With PBE, we obtain for a 2D form of PbSnO₂ a theoretical bandgap energy of 2.45 eV.
Calculations on Bi2MoN2O2 (P-6m2) (at 2.5 GPa) with HSE06 yield a theoretical bandgap energy of 0.00 eV.
Calculations on InB5P2Sb4 (P3m1) with LDA yield a theoretical bandgap energy of 0.00 eV.
With PBE+rVV10L, we obtain for LiAg₇ (Fm-3m) (+3% shear, axes [001] and [110]) a theoretical bandgap energy of 0.00 eV.
With B3LYP, we obtain for Cs₃ScCl₆ (Fm-3m) (at the lattice parameters of Rb₃ScCl₆) a theoretical bandgap energy of 6.11 eV.
Calculations on NaLaTi2O6 (I-42m) (-1.2% biaxial strain in the (001) plane) with HSE06 yield a theoretical bandgap energy of 3.61 eV.
Calculations on marcasite ruthenium diphosphide (under uniaxial strain of +3% in the [100] direction, other dimensions fixed) with HSE06@PBE yield a theoretical bandgap energy of 0.83 eV. Experimentally, unstrained RuP2 (Pnnm) has an optical gap of 0.8 eV (298 K).
Calculations on hexagonal boron nitride (P = 1 GPa) with LDA yield a theoretical bandgap energy of 3.29 eV. When BN (hexagonal, P63/mmc) at ambient pressure is measured, the band gap is 6.4 eV (approximate).
With GW (G0W0@LDA), we obtain for rhombohedral barium titanate (R3m) ((0001) plane strained biaxially by +3%) a theoretical bandgap energy of 4.27 eV. Experiment gives BaTiO3 (P4mm) a band gap of 3.3 eV (n-type).
Calculations on a 2D form of gallium nitride (GaN) with r²SCAN yield a theoretical bandgap energy of 2.53 eV.
Calculations on BaCaZr2O6 (I-42m) with PBEsol yield a theoretical bandgap energy of 3.73 eV.
Calculations on GeSi₃O₈ (R3m) with HSE06@PBE yield a theoretical bandgap energy of 6.44 eV.
With GLLB-SC, we obtain for sodium aurate (NaAuO₂) (Cmcm) a theoretical bandgap energy of 2.64 eV.
Calculations on LiVO₂ (R-3m) (-3% uniaxial deformation along [0001]) with PBE yield a theoretical bandgap energy of 0.00 eV.
With LDA, we obtain for Cu₄InGa₃O₈ (C2/m) ((001) plane strained biaxially by +1.6%) a theoretical bandgap energy of 0.80 eV.
Calculations on HfNb₃Si₃Ge (Pm) (+1% uniaxial deformation along [010]) with LAK yield a theoretical bandgap energy of 0.00 eV.
Calculations on Sr₂HfSnO₆ (I4/m) with PBEsol yield a theoretical bandgap energy of 3.78 eV.
Calculations on rock-salt sodium fluoride (Fm-3m) with HSE06+D3(BJ) yield a theoretical bandgap energy of 8.26 eV. Experimentally, it has a band gap of 11.5 eV.
With HSE06@PBE, we obtain for GeSiO4 (P21) (at 4 GPa) a theoretical bandgap energy of 6.53 eV.
Calculations on Si₃CGe₂ (P3m1) ((0001) plane strained biaxially by +2%) with optB88-vdW yield a theoretical bandgap energy of 0.00 eV.
With HSE06@PBE, we obtain for PbHgSeTe (R3m) a theoretical bandgap energy of 1.08 eV.
With HSE06@PBE, we obtain for SiC (R-3m) a theoretical bandgap energy of 1.25 eV. In the lab, SiC (hexagonal, P63mc) shows a band gap of 3.26 eV.
Calculations on PtZnAl₂ (P-3m1) with PBE yield a theoretical bandgap energy of 0.00 eV.
With PBE+D3(BJ), we obtain for AgBiPCl (Pmn21) (+0.75% uniaxial strain along [100]) a theoretical bandgap energy of 0.69 eV.